HISS gives interstitial O in amorphous In-Ga-Zn-O with an In:Ga:Zn atomic ratio of 2:1:3 (at a site where it rests at charge 0 as a peroxide ion, with O bonded to Zn at 1.95 Å, Zn at 1.97 Å, Zn at 2.43 Å, and O bonded to Zn at 1.95 Å, In at 2.22 Å, Fermi level at the conduction band minimum, against ½O2) (remark: a learned potential made the glass; not checked against measurements, and a related check on crystals missed; one site in one model) a formation energy (charge 0) of 0.68 eV and a formation energy (charge -2) of -1.24 eV. r2SCAN+rVV10//rev-vdW-DF2 gives CHNH2 adsorbed on Ir(111) (remark: the same calculation in rev-vdW-DF2 missed its lab check) a formation energy (against CH4(g), NH3(g) and H2(g)) of 0.19 eV. HSE06 (relaxed in HSE06) gives interstitial O in amorphous In-Ga-Zn-O with an In:Ga:Zn atomic ratio of 1:3:6 (at a site where it rests at charge 0 as a peroxide ion, with O bonded to Ga at 1.95 Å, Zn at 2.00 Å, Zn at 2.23 Å, and O bonded to In at 2.31 Å, In at 2.36 Å, Fermi level at the conduction band minimum, against ½O2) (remark: a learned potential made the glass; not checked against measurements, and a related check on crystals missed; one site in one model) a formation energy (charge 0) of 1.18 eV and a formation energy (charge -1) of 0.35 eV. DFT-HSE06 gives O₂ as a molecular interstitial in an amorphous oxide with cation composition In:Zn = 1:2 (at a site beside a void where it rests at charge 0 as a triplet O2 molecule, with O bonded to no metal, and O bonded to no metal, Fermi level at the conduction band minimum, against O2 gas) (remark: a learned potential made the glass; not checked against measurements, and a related check on crystals missed; without dispersion; one site in one model) a formation energy (charge 0) of 1.26 eV, a formation energy (charge -1) of 0.73 eV and a formation energy (charge -2) of 0.01 eV. r2SCAN+rVV10//rev-vdW-DF2 predicts that CH₂C(CH)CH₂O adsorbed on the Ru(101̄5) surface (remark: the same calculation in rev-vdW-DF2 missed its lab check) has a formation energy (against CH4(g), H2O(g) and H2(g)) of 3.13 eV. DD-PBE0 predicts that interstitial O in amorphous In-Ga-Zn-O with an In:Ga:Zn atomic ratio of 1:1:2 (at a site where it rests at charge 0 as a peroxide ion, with O bonded to Zn at 1.98 Å, In at 2.30 Å, In at 2.33 Å, and O bonded to Zn at 2.05 Å, Zn at 2.30 Å, Fermi level at the conduction band minimum, against ½O2) (remark: a learned potential made the glass; not checked against measurements, and a related check on crystals missed; one site in one model) has a formation energy (charge 0) of 0.96 eV and a formation energy (charge -2) of -2.55 eV. HISS gives interstitial O in a-InGaZnO₄ at a reduced density of 4.75 g/cm³ (at a site where it rests at charge 0 as a peroxide ion, with O bonded to Ga at 1.90 Å, Ga at 1.95 Å, and O bonded to Zn at 2.07 Å, In at 2.33 Å, Fermi level at the conduction band minimum, against ½O2) (remark: a learned potential made the glass; not checked against measurements, and a related check on crystals missed; a single hole may be bound too weakly; one site in one model) a formation energy (charge -1) of -0.37 eV. optB88-vdW//rev-vdW-DF2 gives Al(N(CH₃)₂)3Br on Al/Sc-terminated Al₃Sc(111) (remark: the same calculation in rev-vdW-DF2 missed its lab check) a formation energy (against Al(s), HBr(g), CH4(g), NH3(g) and H2(g)) of 0.63 eV. DFT-r2SCAN gives a near-interface Si vacancy in SiO₂/Si(110) (8.6 Å into the Si from interface 1, at a site bonded to 4 Si, Fermi level at the VBM of Si, against Si) (remark: one site in one model; not checked against measurements) a formation energy (charge +2) of 4.29 eV, a formation energy (charge +1) of 4.01 eV, a formation energy (charge 0) of 3.99 eV, a formation energy (charge -1) of 4.50 eV and a formation energy (charge -2) of 5.21 eV. optB88-vdW//rev-vdW-DF2 gives adsorbed CN on the Si-terminated (111) surface of CoSi₂ at a preadsorbed Si coverage of 16.1 atoms nm⁻² (1.12 nm² cell) (remark: the same calculation in rev-vdW-DF2 missed its lab check on clean surfaces) a formation energy (against CH4(g), NH3(g) and H2(g)) of 2.38 eV and a change in adsorption energy from the clean surface (positive if weaker) of -0.05 eV. r2SCAN+rVV10//rev-vdW-DF2 predicts that AlH3Br adsorbed on W(110) (remark: the same calculation in rev-vdW-DF2 missed its lab check) has a formation energy (against Al(s), HBr(g) and H2(g)) of -4.58 eV. optB88-vdW//rev-vdW-DF2 predicts that Mo(CH₃C(CH₂)(CH₃)N) on the Mo(321) surface (remark: the same calculation in rev-vdW-DF2 missed its lab check) has a formation energy (against Mo(s), CH4(g), NH3(g) and H2(g)) of 1.55 eV. optB88-vdW//rev-vdW-DF2 predicts that atomic H adsorbed on Si-terminated IrSi(011) (axes b < a < c) (remark: the same calculation in rev-vdW-DF2 missed its lab check) has a formation energy (against H2(g)) of -0.29 eV. optB88-vdW//rev-vdW-DF2 gives atomic B on Pt(111) (remark: the same calculation in rev-vdW-DF2 missed its lab check) a formation energy (against BH3(g) and H2(g)) of -1.44 eV. DFT-HSE06 predicts that O_i in a-In-Zn-O (In:Zn = 2:1) (at a site where it rests at charge 0 as a peroxide ion, with O bonded to In at 2.11 Å, In at 2.23 Å, and O bonded to Zn at 1.97 Å, In at 2.20 Å, Fermi level at the conduction band minimum, against ½O2) (remark: a learned potential made the glass; not checked against measurements, and a related check on crystals missed; a single hole may be bound too weakly; one site in one model) has a formation energy (charge -1) of 0.74 eV. optB88-vdW//rev-vdW-DF2 predicts that CF₃C(O)CC(CF₃)O adsorbed on the Rh(211) surface (remark: the same calculation in rev-vdW-DF2 missed its lab check) has a formation energy (against H2O(g), CH4(g), HF(g) and H2(g)) of 8.64 eV. DFT-r2SCAN gives oxygen vacancy near the a-Al₂O₃/a-SiO₂ interface (0.6 Å into the amorphous Al2O3 from interface 1, at a site bonded to 1 Al + 1 Si, Fermi level at the VBM of amorphous Al2O3, against O2 molecules) (remark: one site in one model; not checked against measurements) a formation energy (charge +1) of 4.28 eV and a formation energy (charge 0) of 5.55 eV. optB88-vdW//rev-vdW-DF2 gives SiHCl2 adsorbed on Ni-terminated δ-Ni2Si(100) (axes b < a < c) (remark: the same calculation in rev-vdW-DF2 missed its lab check) a formation energy (against HCl(g), SiH4(g) and H2(g)) of -3.24 eV. r2SCAN+rVV10//rev-vdW-DF2 gives CHOH adsorbed on Si-terminated tetragonal WSi2(112) (remark: the same calculation in rev-vdW-DF2 missed its lab check; the surface itself rearranges) a formation energy (against CH4(g), H2O(g) and H2(g)) of 1.36 eV. RPBE//rev-vdW-DF2 gives Ta(CH₃O)₃(NH) adsorbed on the nitrogen-terminated (101̄1) face of epsilon-phase TaN (remark: the same calculation in rev-vdW-DF2 missed its lab check) a formation energy (against Ta(s), CH4(g), H2O(g), NH3(g) and H2(g)) of -0.67 eV. rev-vdW-DF2 gives CCCCC adsorbed on Si-terminated NiSi2(111) (remark: this method missed its lab check) a formation energy (against CH4(g) and H2(g)) of 10.78 eV. HISS predicts that an interstitial O2 molecule in amorphous In-Ga-Zn oxide (In:Ga:Zn = 4:1:1) (at a site beside a void where it rests at charge 0 as a triplet O2 molecule, with O bonded to no metal, and O bonded to no metal, Fermi level at the conduction band minimum, against O2 gas) (remark: a learned potential made the glass; not checked against measurements, and a related check on crystals missed; without dispersion; one site in one model) has a formation energy (charge 0) of 1.18 eV, a formation energy (charge -1) of -0.28 eV and a formation energy (charge -2) of -1.50 eV. optB88-vdW//rev-vdW-DF2 predicts that Mo(NH3)(CO)4 adsorbed on Mo/N-terminated β-Mo2N(001) (remark: the same calculation in rev-vdW-DF2 missed its lab check) has a formation energy (against Mo(s), CH4(g), H2O(g), NH3(g) and H2(g)) of 3.07 eV. r2SCAN+rVV10//rev-vdW-DF2 gives RuO* on Al-terminated RuAl(100) (remark: the same calculation in rev-vdW-DF2 missed its lab check) a formation energy (against Ru(s), H2O(g) and H2(g)) of 1.09 eV. rev-vdW-DF2 predicts that atomic hydrogen on the silicon-terminated (112) face of tetragonal MoSi₂ precovered with chlorine at 4.8 atoms/nm² (1.24 nm² cell) (remark: this method missed its lab check on clean surfaces) has a formation energy (against H2(g)) of -0.23 eV and a change in adsorption energy from the clean surface (positive if weaker) of 0.29 eV. HISS gives oxygen vacancy near the a-HfO₂/a-In₃GaZn₂O₈ interface (0.4 Å into the amorphous HfO2 from interface 1, at a site bonded to 2 Hf + 1 In + 1 Zn, Fermi level at the VBM of amorphous In3GaZn2O8, against O2 molecules) (remark: one site in one model; includes a wider rearrangement of the stack; not converged with the cell's size; a lower structure may be missing; not checked against measurements) a formation energy (charge +2) of -0.99 eV. DFT-HSE06 predicts that vacant O site in amorphous In–Zn oxide (In:Zn = 1:5) (mean over 8 sites with 4 Zn around the O site, Fermi level at the conduction band minimum, against ½O2) (remark: a learned potential made the glass; not checked against measurements; some of its traps are shallow in r2SCAN, and may ionise in a larger cell) has a formation energy (charge 0) of 3.55 eV. DFT-HSE06 predicts that near-interface O vacancy in Al₂O₃/GaN(0001) (3.1 Å into the amorphous Al2O3 from interface 1, the Ga face, (0001), of GaN against Al2O3, at a site bonded to 3 Al, Fermi level at the VBM of GaN, against O2 molecules) (remark: one site in one model; not checked against measurements) has a formation energy (charge +1) of 3.67 eV and a formation energy (charge 0) of 6.13 eV. HISS predicts that oxygen vacancy near the a-HfO₂/a-InGaZnO₄ interface (4.0 Å into the amorphous InGaZnO4 from interface 1, at a site bonded to 3 Ga, Fermi level at the VBM of amorphous InGaZnO4, against O2 molecules) (remark: one site in one model; not converged with the cell's size; not checked against measurements) has a formation energy (charge +1) of 1.31 eV and a formation energy (charge 0) of 3.98 eV. HISS predicts that oxygen vacancy near the a-HfO₂/a-Al₂O₃ interface (4.1 Å into the amorphous HfO2 from interface 2, at a site bonded to 3 Hf, Fermi level at the VBM of amorphous HfO2, against O2 molecules) (remark: one site in one model; not checked against measurements) has a formation energy (charge +1) of 1.19 eV and a formation energy (charge 0) of 6.70 eV. HSE06 (relaxed in HSE06) predicts that N₂ as a molecular interstitial in an amorphous oxide with cation composition In:Ga = 1:2 (mean over sites beside voids, Fermi level at the conduction band minimum, against N2 gas) (remark: a learned potential made the glass; not checked against measurements; without dispersion) has a formation energy (charge 0) of 1.89 eV. DFT-r2SCAN gives an interstitial N₂ in amorphous InGaZnO_x (In:Ga:Zn = 1:2:1) (at a site beside a void where it rests at charge 0 as an N2 molecule, with N bonded to Zn at 2.36 Å, and N bonded to no metal, Fermi level at the conduction band minimum, against N2 gas) (remark: a learned potential made the glass; not checked against measurements; without dispersion; one site in one model; includes a lasting rearrangement of the glass) a formation energy (charge 0) of 1.05 eV.